Calculated properties

Ba4SrS5 in Immm, temperature: 300 K; r2SCAN+rVV10; force from third-order IFCs as % of that from second-order IFCs at classical thermal displacements: 19; percentage of the inverse lifetime of heat-carrying phonons due to four-phonon collisions: 7; off-diagonal contribution to lattice thermal conductivity in percent: 3
LiC5H3O2N4·2H2O in P1; r2SCAN and r2SCAN+rVV10; electronic part of the relative permittivity (εel): 2.75; ionic dielectric constant: 1.37; RI: 1.66; birefringence Δn: 0.361; below-gap reflectance: 0.061; high-frequency polarizability α∞: 16.4 Å³ per formula unit
Ni(O2)F in C2221; r2SCAN+U; vibrational contribution to the free energy at 50 K: 69 meV atom⁻¹; vibrational contribution to the free energy at 100 K: 67 meV atom⁻¹; vibrational contribution to the free energy at 200 K: 58 meV atom⁻¹; vibrational contribution to the free energy at 298 K: 42 meV atom⁻¹; vibrational contribution to the free energy at 600 K: -45 meV atom⁻¹; vibrational contribution to the free energy at 1000 K: -215 meV atom⁻¹
Mo2Ga2C in P63/mmc; r²SCAN; root-mean-square displacement of Mo along one axis at 298 K: 0.054 Å; root-mean-square displacement of Ga along one axis at 298 K: 0.093 Å; root-mean-square displacement of C along one axis at 298 K: 0.065 Å
BaSrAs6 in Cm; HSE06 + SOC; σ/τ (undoped, 300 K): 0.91 ×10¹⁸ per Ω m s; σ/τ (undoped, 600 K): 4.0 ×10¹⁸ per Ω m s; σ/τ (undoped, 900 K): 8.2 ×10¹⁸ per Ω m s
ZnIn2Te2Se2 in C2; r2SCAN+rVV10 and r2SCAN; Fröhlich polaron constant α of conduction electrons: 0.343; electron-polaron binding energy Eb: 7.8 meV; electron-polaron mass m_pol: 0.15 m_0; hole–LO-phonon Fröhlich coupling αh: 0.602; polaron binding energy Ep (holes): 14 meV; hole-polaron mass m_pol: 0.29 m_0
cadmium(II) sulfide in R3m; r²SCAN (remark: signs depend on the cell's orientation); second-order nonlinear coefficient d33: 14.8 pm/V; second-order nonlinear coefficient d31: -7.69 pm/V; second-order nonlinear coefficient d22: -6.20 pm/V
Al3BC3 in P63cm, temperature: 300 K; r²SCAN; force from third-order IFCs as % of that from second-order IFCs at classical thermal displacements: 13; percentage of the inverse lifetime of heat-carrying phonons due to four-phonon collisions: 4; off-diagonal contribution to lattice thermal conductivity in percent: 3